InAl$_{3}$N$_{2}$AsP in Pm, No. 6
functional: PET-MAD-S 1.6 (machine-learned potential)
enthalpy of mixing ΔH$_{mix}$ from the Pm end members InAl$_{3}$N$_{2}$P$_{2}$ and InAl$_{3}$N$_{2}$As$_{2}$: 1.800 meV/atom